[a mean-field microkinetic model on RPBE//rev-vdW-DF2 (worse than guessing on published processes)] thermal ALD of CoSi2 on Si-terminated CoSi2(111) from CoCl2, then Si3H8, doses: 10 Pa for 2 s then 100 Pa for 10 s, with 5 s purges (remark: this model missed its lab check; growth from the precursor alone may be false; some by-products' volatility is assumed; saturation is unsure, as dense layers rebuild the surface; self-limited growth, off the film's composition): net growth per cycle of cobalt at a deposition temperature of 300 °C = 0.83 atoms/nm², net growth per cycle of silicon at a deposition temperature of 300 °C = 0.020 atoms/nm², net growth per cycle of cobalt at a deposition temperature of 400 °C = 2.8 atoms/nm², net growth per cycle of silicon at a deposition temperature of 400 °C = 0.23 atoms/nm²
[a mean-field microkinetic model on RPBE//rev-vdW-DF2 (worse than guessing on published processes)] thermal ALD of CoSi on Co/Si-terminated CoSi(100) from Co(Me-amd)2, then SiCl4, then H2, doses: 10 Pa for 2 s then 100 Pa for 10 s then 100 Pa for 10 s, with 5 s purges, Me-amd: N,N'-dimethylacetamidinate (remark: this model missed its lab check; growth from the precursor alone may be false; the precursor already loosens a ligand as it lands; the model has no sink for the precursor's carbon, so any that stays limits growth; unlimited, CVD-like growth from an endless supply of gas, off the film's composition, with solid C favoured): net growth per cycle of cobalt at a deposition temperature of 400 °C = 180 atoms/nm², net growth per cycle of silicon at a deposition temperature of 400 °C = 0.00 atoms/nm²
[a mean-field microkinetic model on rev-vdW-DF2 (worse than guessing on published processes)] thermal ALD of Co on Co(0001) from CoCl2, then O2, then NH3, doses: 10 Pa for 2 s then 100 Pa for 10 s then 100 Pa for 10 s, with 5 s purges (remark: this model missed its lab check; growth may be false or begin too cold, as the functionals may put it too far downhill; may miss an oxide, with no Hubbard U; whether it grows is reversed if a metal atom can join or leave the film with one halogen; by-products leave only because the model's crowding weakens their binding; unlimited, CVD-like growth from an endless supply of gas, with solid Co3O4 favoured): net growth per cycle of cobalt at a deposition temperature of 400 °C = 8.0 atoms/nm²